DFT results

compound  space group  system  theory  density [g/cm³]  mean distance to the nearest neighbour [Å]  lattice constant a [Å]  lattice constant c [Å]
MgCd2Zn3S6  P3m1  P3m1 order with 7% unlike pairs  DFT-HSE06  3.996  2.402  3.954  39.15